Calculated properties

According to r²SCAN+rVV10, a wurtzite Al0.67Sc0.33N(0001) film sandwiched between two Al(111) electrodes under short-circuit boundary conditions (8 cation planes thick, ordered alloy with zigzag chains of the rarer cation, fcc Al strained to fit the film, abrupt single-domain model, with 1/3 N removed and 1/3 O added for each outermost cation at its top interface, polarized away from the top interface, at the interface that the polarization points toward) (remark: not checked against measurements) has an Al–Al contact density across the film/electrode interface of 3.6 per nm², a closest-contact distance d_min from film-side Al to electrode-side Al of 2.73 angstrom, a mean separation of contacting Al atoms, one in the film and one in the electrode of 2.73 angstrom, a N_contacts/A for Sc(film)–Al(electrode) of 10.9 per nm², a shortest distance from a film scandium atom to an electrode aluminum atom of 3.05 angstrom and a mean contact distance d(Sc_film–Al_electrode) of 3.13 angstrom.
At the r²SCAN+rVV10 level, a hexagonal wurtzite Al0.67Sc0.33N(0001) slab between the Al-terminated (001) surfaces of two RuAl electrodes shorted together (8 cation planes thick, ordered alloy with zigzag chains of the rarer cation, CsCl-type RuAl strained to fit the film, abrupt single-domain model, at the interface that the polarization points toward) (remark: not checked against measurements; the electrode is strained by up to 5.5%) shows an Al–Al contact density across the film/electrode interface of 4.8 per nm², a closest-contact distance d_min from film-side Al to electrode-side Al of 2.75 angstrom, a mean separation of contacting Al atoms, one in the film and one in the electrode of 2.82 angstrom, a N_contacts/A for Sc(film)–Al(electrode) of 12.1 per nm², a shortest distance from a film scandium atom to an electrode aluminum atom of 2.96 angstrom and a mean contact distance d(Sc_film–Al_electrode) of 3.18 angstrom.